- cubic Ta(100) on top of hexagonal SrP(10-10): r²SCAN+rVV10 (remark: this method failed a lab check: work of separation) work per unit area to separate the interface into two free surfaces 2.25 J/m^2
- tetragonal HfH2(101) on top of tetragonal CuBSe2(110): r²SCAN+rVV10 closest atomic contact across the interface 2.24 Å, dipole-induced potential shift at the interface -0.70 eV